Simulation summary

According to DFT (r2SCAN), Lu$_{6}$P$_{2}$SbAs$_{3}$ (Cm, #8) has a mass density of 8.765 g cm⁻³, an average nearest-neighbor distance ⟨d$_{NN}$⟩ of 2.807 angstrom, an a-axis lattice constant of 20.95 angstrom, a unit-cell edge length b of 4.009 angstrom, a lattice parameter c of 6.972 angstrom and a β (conventional cell) of 109.4 °.
According to hybrid DFT (HSE06), Ag$_{2}$Cr$_{3}$TaS$_{8}$ (R-3m, #166) (spins parallel) has a net spin moment of 0.64 Bohr magnetons per atom.
According to DFT (PBEsol), stannite Cu$_{2}$CdSnTe$_{4}$ (+3% uniaxial strain along [100]) has a volume per atom of 29.7 Å^3/atom.
At the DFT (r2SCAN) level, ScBiSe$_{3}$ (P2$_{1}$/m, #11) shows an E$_{f}$ of -1.18 eV atom⁻¹.
According to DFT (PBEsol), ScRhIn$_{5}$ (P4/mmm, #123) has a volume per atom of 21.3 Å^3/atom.
According to DFT (r2SCAN), Sc$_{2}$In$_{3}$Ga$_{2}$N$_{7}$ (I4mm, #107) (at 6 GPa) has a volumetric change of -2.768 %.
According to hybrid DFT (HSE06), Zr$_{2}$PdLi$_{3}$Al$_{2}$ (P3m1, #156) has a calculated energy gap of 0.00 eV.
According to DFT (r2SCAN), Mg$_{2}$NiCd (Fm-3m, #225) has a volume per atom of 16.9 Å^3/atom.
At the MACE-MPA-0 (machine-learned potential) level, Ba$_{2}$AgAl (R3m, #160) shows an elastic tensor component C$_{44}$ of 4.43 GPa, a Poisson's ratio (Hill) of 0.290, a v$_{L}$ (polycrystal) of 2.440 km s⁻¹, an aggregate shear-wave velocity V$_{S}$ of 1.327 km s⁻¹ and a Debye characteristic temperature from elastic data of 124.8 K.
According to r²SCAN-L, SrW2S6 (C2/m) has an E$_{f}$ of -0.97 eV atom⁻¹.
At the DFT (LDA) level, IrTe$_{6}$Br$_{3}$ (R-3c, #167) (-0.75% uniaxial strain along [0001]) shows a calculated energy gap of 1.02 eV.
According to TASK, C9H8ClNO3 (P-1) (at 3 GPa) has a calculated energy gap of 3.49 eV.
At the DFT (LDA) level, Rh (Fm-3m) (-2% biaxial strain in the (110) plane) shows a N(E) within ~0.2 eV of E$_{F}$ of 1.273 states/eV per atom and an average v$_{F}$ of 6.198 10⁵ m/s.
At the MACE-MPA-0 (machine-learned potential) level, MoAl$_{5}$ (R32, #155) shows an E$_{f}$ of -0.25 eV atom⁻¹.
According to hybrid DFT (HSE06), WTiSi$_{3}$C$_{5}$ (P3m1, #156) has a N(E) within ~0.2 eV of E$_{F}$ of 0.238 states/eV per atom.
At the DFT (r2SCAN) level, Ge2Si3 (Imma) (-2% biaxial strain in the (010) plane) shows a strain energy of 11.27 meV per atom and a mean in-plane normal stress in the tension-positive convention of -4.269 GPa.
At the DFT (r2SCAN) level, YTaN$_{2}$O (P3$_{2}$21, #154) shows a harmonic mean of the directional hole effective masses of 0.712 m_e.
According to vdW-DF-C09, spinel-type Li$_{2}$MoO$_{4}$ has an E$_{f}$ of -2.36 eV atom⁻¹. In experiments on Li2MoO4 (hexagonal, R-3), the formation enthalpy is -1521 kJ/mol.
At the DFT (r2SCAN) level, Hg$_{3}$SSe$_{2}$ (P3m1, #156) (+2% uniaxial strain along [0001]) shows a strain averaged over the two transverse directions of -0.645 %.
At the PET-OMat-S (machine-learned potential) level, MnPd$_{4}$ (P-1, #2) (-0.5% uniaxial strain along [010]) shows a volume per atom of 15.2 Å^3/atom.
According to DFT (PBEsol), CsPo (Pbam, #55) (+1% biaxial strain in the (001) plane) has a harmonic mean of the directional hole effective masses of 0.456 m_e, a strain energy of 0.394 meV per atom and a mean in-plane normal stress in the tension-positive convention of 0.184 GPa.
According to DFT (LDA), BaAgAlF$_{6}$ (P312, #149) has a conduction-band effective mass of 0.60 m_e.
According to PET-OMAD-S (machine-learned potential), NaLuTe$_{2}$ (P-6m2, #187) has an aggregate shear-wave velocity V$_{S}$ of 1.241 km s⁻¹ and a Debye characteristic temperature from elastic data of 134.5 K.
At the r²SCAN+rVV10 level, Ta$_{3}$W$_{3}$Ti$_{2}$ (Immm, #71) shows a N(E) within ~0.2 eV of E$_{F}$ of 0.996 states/eV per atom.
According to MACE-MPA-0 (machine-learned potential), Ti2Cr (I4/mmm) (-1.5% biaxial strain in the (001) plane) has a strain energy of 4.269 meV per atom and a mean in-plane normal stress in the tension-positive convention of -3.157 GPa.
At the PET-OMat-S (machine-learned potential) level, Ti4ReSe8 (C2/m, monoclinic) shows a volume per atom of 20.5 Å^3/atom.
According to DFT (LDA), HfRuNiSi$_{2}$ (Cccm, #66) has a calculated energy gap of 0.00 eV.
According to DFT (r2SCAN), Zn$_{7}$HgSe$_{7}$Te (P3m1, #156) (-1% uniaxial strain along [0001]) has a volume per atom of 24.1 Å^3/atom.
At the DFT (PBEsol) level, Sr$_{2}$MoO$_{5}$ (I4mm, #107) (on the lattice of Ba2MoO5) (remark: doubtful) shows a conduction-band effective mass of 7.59 m_e.
According to DFT (PBEsol), Ba$_{2}$LaTaO$_{6}$ (P2$_{1}$/c, #14) (+2.4% biaxial strain in the (010) plane) has a strain energy of 11.51 meV per atom and a mean in-plane normal stress in the tension-positive convention of 4.838 GPa.
According to DFT (r2SCAN), Cu$_{6}$Pd$_{2}$BiSb (P-6m2, #187) (remark: doubtful) has a N(E) within ~0.2 eV of E$_{F}$ of 0.310 states/eV per atom.
According to DFT (PBEsol), La$_{3}$Pt$_{3}$InGaSn (Pm, #6) (-1.5% biaxial strain in the (100) plane) has a volume per atom of 22.1 Å^3/atom.